Simulation summary

HSE06 run on monoclinic ZrO2 (P21/c), Fe on Zr's site, charge +2, spin 3, about C1 symmetry, nucleus: O with 1 Fe at 2.21 Å and 2 Zr at 2.25 to 2.30 Å, 2.21 Å from the atom with the most spin finished: isotropic hyperfine parameter a for ¹⁷O = -16.3 MHz, ¹⁷O dipolar hyperfine coupling T (A∥ = a_iso + 2T) = -20.1 MHz, ¹⁷O CQ = -14.3 MHz, η_EFG = 0.17, spin density integrated over the atom's Voronoi cell = 0.974 electrons, Ns↑ − Ns↓ in the atom's PAW sphere = 0.019 electrons